Q: What does DFT (PBE) give for wurtzite copper(I) iodide (+3% uniaxial deformation along [0001], cell otherwise fixed)?
A: The average nearest-neighbor distance is 2.656 angstrom, the shortest I–neighbor distance in the first coordination shell is 2.656 angstrom and the maximum distance from I to its first-shell neighbors is 2.674 angstrom.